DFT results

[PET-OMat-S (machine-learned potential)] orthorhombic Ir2CoCuAl4 [C222]: Hill-averaged shear modulus GH = 79.56 GPa, VRH Young's modulus = 206.9 GPa, ν (Hill average) = 0.300, polycrystalline longitudinal sound velocity = 5.422 km s⁻¹, aggregate shear-wave velocity VS = 2.896 km s⁻¹, Debye temperature from elastic constants = 405.0 K
[DFT-r2SCAN] half-Heusler LaPtBi: Hill-averaged shear modulus GH = 35.15 GPa, VRH Young's modulus = 92.68 GPa, second-order elastic constant C11 = 148.7 GPa, second-order elastic constant C12 = 53.12 GPa, second-order elastic constant C44 = 28.58 GPa, ν (Hill average) = 0.318
[DFT-PBEsol] trigonal RbInSnBr6 [P312]: Hill-averaged shear modulus GH = 3.16 GPa, VRH Young's modulus = 8.65 GPa, second-order elastic constant C11 = 21.28 GPa, second-order elastic constant C12 = 15.88 GPa, second-order elastic constant C13 = 8.43 GPa
[DFT-PBEsol] triclinic ZnAl2Se3Te [P1]: Hill-averaged shear modulus GH = 23.81 GPa, VRH Young's modulus = 59.64 GPa, ν (Hill average) = 0.252, polycrystalline longitudinal sound velocity = 3.971 km s⁻¹, aggregate shear-wave velocity VS = 2.285 km s⁻¹, Debye temperature from elastic constants = 257.8 K
[DFT-PBEsol] monoclinic BeCuGaS3 [Cm]: Hill-averaged shear modulus GH = 44.95 GPa, VRH Young's modulus = 115.7 GPa, ν (Hill average) = 0.287, polycrystalline longitudinal sound velocity = 6.189 km s⁻¹, aggregate shear-wave velocity VS = 3.383 km s⁻¹
[DFT-r2SCAN] orthorhombic AgTlSe [Pnma]: Hill-averaged shear modulus GH = 13.10 GPa, VRH Young's modulus = 35.84 GPa, ν (Hill average) = 0.368, polycrystalline longitudinal sound velocity = 2.679 km s⁻¹, aggregate shear-wave velocity VS = 1.224 km s⁻¹
[PET-MAD-S 1.6 (machine-learned potential)] monoclinic TlInPbBr2I2 [Cm]: Hill-averaged shear modulus GH = 5.61 GPa, VRH Young's modulus = 14.94 GPa, frequency of the highest optical mode at Γ in the computed cell = 120.5 cm-1, enthalpy of mixing ΔH_mix from the C2/m end members In2PbBr2I2 and Tl2PbBr2I2 = 0.254 meV/atom, ν (Hill average) = 0.331, polycrystalline longitudinal sound velocity = 1.974 km s⁻¹
[MACE-MPA-0 (machine-learned potential)] TiMo2V [F-43m]: Hill-averaged shear modulus GH = 45.18 GPa, VRH Young's modulus = 125.7 GPa, second-order elastic constant C11 = 318.3 GPa, second-order elastic constant C12 = 128.2 GPa, second-order elastic constant C44 = 26.05 GPa, ν (Hill average) = 0.391
[PET-MAD-S 1.6+D3(BJ) (machine-learned potential)] HgAlSI [P3m1]: Hill-averaged shear modulus GH = 11.73 GPa, VRH Young's modulus = 30.19 GPa, second-order elastic constant C11 = 70.86 GPa, second-order elastic constant C12 = 22.95 GPa, second-order elastic constant C13 = 6.65 GPa, second-order elastic constant C33 = 27.36 GPa
[MACE-MPA-0 (machine-learned potential)] TlNO3 [R3m] (remark: doubtful: it relaxed to a cell whose proportions differ from the given one's by over 8%): Hill-averaged shear modulus GH = 5.86 GPa, VRH Young's modulus = 15.98 GPa, second-order elastic constant C11 = 35.97 GPa, second-order elastic constant C12 = 20.52 GPa, second-order elastic constant C13 = 15.13 GPa, second-order elastic constant C33 = 18.83 GPa
[PET-OMAD-S (machine-learned potential)] Ga5PAsSb3 [Imm2]: Hill-averaged shear modulus GH = 30.67 GPa, VRH Young's modulus = 77.75 GPa, ν (Hill average) = 0.268, HV (empirical estimate) = 4.631 GPa, polycrystalline longitudinal sound velocity = 4.253 km s⁻¹, aggregate shear-wave velocity VS = 2.395 km s⁻¹
[PET-OMAD-S (machine-learned potential)] Nb5Sn [Cmmm]: Hill-averaged shear modulus GH = 53.14 GPa, VRH Young's modulus = 142.8 GPa, ν (Hill average) = 0.344, polycrystalline longitudinal sound velocity = 4.996 km s⁻¹, aggregate shear-wave velocity VS = 2.436 km s⁻¹, Debye temperature from elastic constants = 310.7 K
[BEEF-vdW] tetragonal BaCaBiF [P4/nmm]: Hill-averaged shear modulus GH = 13.59 GPa, VRH Young's modulus = 34.96 GPa, second-order elastic constant C11 = 49.43 GPa, second-order elastic constant C12 = 16.87 GPa, second-order elastic constant C13 = 20.07 GPa
[SevenNet-0 (machine-learned potential)] ScKTe2 [R3m]: Hill-averaged shear modulus GH = 4.79 GPa, VRH Young's modulus = 13.43 GPa, second-order elastic constant C11 = 35.22 GPa, second-order elastic constant C12 = 13.84 GPa, second-order elastic constant C13 = 14.81 GPa, second-order elastic constant C33 = 50.99 GPa
[PET-MAD-S 1.6+D3(BJ) (machine-learned potential)] monoclinic InAl4Sb4As [Cm]: Hill-averaged shear modulus GH = 27.82 GPa, VRH Young's modulus = 71.07 GPa, ν (Hill average) = 0.277, HV (empirical estimate) = 4.201 GPa, polycrystalline longitudinal sound velocity = 4.448 km s⁻¹, aggregate shear-wave velocity VS = 2.469 km s⁻¹
[PET-OMAD-S (machine-learned potential)] tetragonal PdPtS2 [I4122]: Hill-averaged shear modulus GH = 23.58 GPa, VRH Young's modulus = 66.33 GPa, frequency of the highest optical mode at Γ in the computed cell = 438.6 cm-1, enthalpy of mixing ΔH_mix from the P42/mmc end members PtS and PdS = -2.756 meV/atom, ν (Hill average) = 0.406
[MACE-MPA-0 (machine-learned potential)] rhombohedral BaRh2Si [R-3m]: Hill-averaged shear modulus GH = 27.68 GPa, VRH Young's modulus = 73.17 GPa, second-order elastic constant C11 = 122.2 GPa, second-order elastic constant C12 = 58.42 GPa, second-order elastic constant C13 = 43.77 GPa, second-order elastic constant C33 = 90.42 GPa
[PET-OMat-S (machine-learned potential)] TaTiMo2P4 [Amm2]: Hill-averaged shear modulus GH = 113.7 GPa, VRH Young's modulus = 282.2 GPa, ν (Hill average) = 0.241, polycrystalline longitudinal sound velocity = 6.655 km s⁻¹, aggregate shear-wave velocity VS = 3.885 km s⁻¹, Debye temperature from elastic constants = 520.0 K
[PET-MAD-S 1.6 (machine-learned potential)] tetragonal Sr4ZnIn [P4/mmm]: Hill-averaged shear modulus GH = 13.47 GPa, VRH Young's modulus = 32.21 GPa, second-order elastic constant C11 = 37.44 GPa, second-order elastic constant C12 = 6.32 GPa, second-order elastic constant C13 = 10.79 GPa, second-order elastic constant C33 = 28.40 GPa
[Stillinger-Weber (force field)] trigonal HgZnS2 [P3m1]: Hill-averaged shear modulus GH = 27.94 GPa, VRH Young's modulus = 75.59 GPa, second-order elastic constant C11 = 129.5 GPa, second-order elastic constant C12 = 66.84 GPa, second-order elastic constant C13 = 62.55 GPa, second-order elastic constant C33 = 127.8 GPa
[PET-MAD-S 1.6 (machine-learned potential)] triclinic Pb2HfTiSe6 [P-1]: Hill-averaged shear modulus GH = 12.40 GPa, VRH Young's modulus = 31.59 GPa, frequency of the highest optical mode at Γ in the computed cell = 270.9 cm-1, ν (Hill average) = 0.273, polycrystalline longitudinal sound velocity = 2.433 km s⁻¹, aggregate shear-wave velocity VS = 1.359 km s⁻¹
[PET-MAD-S 1.6 (machine-learned potential)] monoclinic CsRbLi3I5 [Cm]: Hill-averaged shear modulus GH = 5.93 GPa, VRH Young's modulus = 15.34 GPa, frequency of the highest optical mode at Γ in the computed cell = 305.2 cm-1, enthalpy of mixing ΔH_mix from the C2/m end members Cs2Li3I5 and Rb2Li3I5 = 1.230 meV/atom, ν (Hill average) = 0.293, polycrystalline longitudinal sound velocity = 2.291 km s⁻¹
[PET-OMat-S (machine-learned potential)] Ta2V3Fe [R-3m]: Hill-averaged shear modulus GH = 82.83 GPa, VRH Young's modulus = 218.8 GPa, second-order elastic constant C11 = 303.9 GPa, second-order elastic constant C12 = 141.3 GPa, second-order elastic constant C13 = 156.0 GPa, second-order elastic constant C33 = 316.1 GPa
[MACE-MPA-0 (machine-learned potential)] cubic NaPd2H [Fd-3m]: Hill-averaged shear modulus GH = 17.86 GPa, VRH Young's modulus = 49.26 GPa, second-order elastic constant C11 = 86.53 GPa, second-order elastic constant C12 = 58.35 GPa, second-order elastic constant C44 = 20.94 GPa, ν (Hill average) = 0.379
[SevenNet-0 (machine-learned potential)] tetragonal TiZrNi [I4mm]: Hill-averaged shear modulus GH = 20.95 GPa, VRH Young's modulus = 59.21 GPa, second-order elastic constant C11 = 131.5 GPa, second-order elastic constant C12 = 100.6 GPa, second-order elastic constant C13 = 101.0 GPa, second-order elastic constant C33 = 160.0 GPa
[SevenNet-0 (machine-learned potential)] monoclinic ZnGaAlS2O2 [C2]: Hill-averaged shear modulus GH = 28.17 GPa, VRH Young's modulus = 72.05 GPa, frequency of the highest optical mode at Γ in the computed cell = 652.4 cm-1, enthalpy of mixing ΔH_mix from the I-4 end members ZnGaAlS4 and ZnGaAlO4 = 96.10 meV/atom, ν (Hill average) = 0.279, polycrystalline longitudinal sound velocity = 5.067 km s⁻¹
[PET-MAD-S 1.6 (machine-learned potential)] rhombohedral Ga7Sb5As2 [R3m]: Hill-averaged shear modulus GH = 32.51 GPa, VRH Young's modulus = 81.04 GPa, second-order elastic constant C11 = 101.6 GPa, second-order elastic constant C12 = 32.29 GPa, second-order elastic constant C13 = 24.65 GPa, second-order elastic constant C33 = 112.7 GPa
[PET-MAD-S 1.6 (machine-learned potential)] monoclinic RbKP2F8 [C2]: Hill-averaged shear modulus GH = 3.62 GPa, VRH Young's modulus = 10.16 GPa, ν (Hill average) = 0.402, polycrystalline longitudinal sound velocity = 2.834 km s⁻¹, aggregate shear-wave velocity VS = 1.149 km s⁻¹, Debye temperature from elastic constants = 150.4 K
[PET-MAD-S 1.6 (machine-learned potential)] hexagonal Y3PdAl5 [P-62m]: Hill-averaged shear modulus GH = 53.44 GPa, VRH Young's modulus = 129.6 GPa, second-order elastic constant C11 = 130.5 GPa, second-order elastic constant C12 = 36.56 GPa, second-order elastic constant C13 = 52.62 GPa, second-order elastic constant C33 = 133.5 GPa
[DFT-HSE06] orthorhombic Na3TaSe2S2 [Fmm2]: Hill-averaged shear modulus GH = 6.10 GPa, VRH Young's modulus = 16.74 GPa, frequency of the highest optical mode at Γ in the computed cell = 422.1 cm-1, enthalpy of mixing ΔH_mix from the I-42m end members Na3TaS4 and Na3TaSe4 = 1.132 meV/atom, ν (Hill average) = 0.371, polycrystalline longitudinal sound velocity = 3.041 km s⁻¹
[DFT-r2SCAN] Pt4SeS3 [I-42m]: Hill-averaged shear modulus GH = 32.21 GPa, VRH Young's modulus = 89.61 GPa, frequency of the highest optical mode at Γ in the computed cell = 441.5 cm-1, ν (Hill average) = 0.391
[MACE-MPA-0 (machine-learned potential)] orthorhombic CaLaIrCu [Amm2]: Hill-averaged shear modulus GH = 24.75 GPa, VRH Young's modulus = 64.80 GPa, ν (Hill average) = 0.309, polycrystalline longitudinal sound velocity = 3.436 km s⁻¹, aggregate shear-wave velocity VS = 1.806 km s⁻¹, Debye temperature from elastic constants = 209.1 K